Computed values

Formula & Symmetry & System & lab value & Functional & Remark & Result \\
\hline
Sc$_{2}$Au$_{3}$P$_{4}$ & P2$_{1}$/c, #14 & - & - & r2SCAN+rVV10 & - & formation energy per atom -0.7 eV/atom \\
HfW2O6 & P21/c & - & - & r2SCAN & - & density ρ 10.27 g/cc; energy above the lowest-energy combination of other phases 22 meV per atom \\
ZrMo$_{2}$N$_{4}$ & Cmc2$_{1}$, #36 & - & - & r2SCAN & - & magnetization M 0.0 Bohr magnetons per atom \\
NbAs$_{2}$ & C2/m, #12 & - & density 7.41 g/cm³ (monoclinic) & r2SCAN & - & density ρ 7.38 g/cc; energy above the lowest-energy combination of other phases -79 meV per atom; cohesive energy 4.65 eV/atom; electronic DOS g(E$_{F}$) 0.07 per eV per atom \\
Li$_{5}$AsO & Pna2$_{1}$, #33 & - & - & r2SCAN+rVV10 & - & magnetization M 0.0 Bohr magnetons per atom \\
ScRuGa$_{2}$ & Fm$\bar{3}$m, #225 & - & - & r2SCAN & - & computed electronic band gap 0.0 eV \\
KFeO2 & Fdd2 & (111) surface & - & r2SCAN & may be polar & γ$_{surf}$ 0.6 J/m² \\
Sc$_{12}$Ni$_{5}$In & Immm, #71 & (100) surface, nonmagnetic calculation & - & r2SCAN & - & electron work function 2.9 eV \\
YIn$_{3}$O$_{6}$ & P6/mmm, #191 & - & - & r2SCAN & - & computed electronic band gap 1.0 eV \\
MgCdZn$_{2}$O$_{4}$ & I$\bar{4}$2m, #121 & (102) surface & - & r2SCAN & - & ionization potential 5.8 eV \\
ScNb3B8 & P6/mmm & - & - & HSE06 & - & computed electronic band gap 0.0 eV \\
Li2CaTi3Sb2Te3 & R3m & - & - & r2SCAN & - & formation energy per atom -0.9 eV/atom \\
HfAl$_{3}$Si & Pmmn, #59 & - & - & r2SCAN & - & density ρ 5.69 g/cc; energy above the lowest-energy combination of other phases 23 meV per atom; cohesive energy 4.69 eV/atom; electronic DOS g(E$_{F}$) 0.26 per eV per atom \\
PbSnSe$_{3}$ & Pnma, #62 & - & - & r2SCAN+rVV10 & - & formation energy per atom -0.5 eV/atom \\
Hf$_{3}$PtC$_{2}$ & P$\bar{3}$m1, #164 & - & - & r2SCAN & - & formation energy per atom -1.0 eV/atom \\
Ti$_{5}$VCrBi & R3m, #160 & - & - & PBEsol & - & V/N 16 Å³ per atom \\